Simulation summary

CmFePO (P4/nmm, no. 129)
functional: r²SCAN
abs(m<sub>s</sub>) on Cm (SOC): 6.11 μB
magnitude of m<sub>s</sub>(Fe) with SOC: 2.50 μB

TbBr<sub>2</sub>Cl (C2/m, no. 12)
functional: r2SCAN+rVV10
conduction-band effective mass at 18° from the a axis: 1.0 m_0
electron effective mass along [010]: 1.5 m_0
effective electron mass at 18° to the ab-plane normal: 1.7 m_0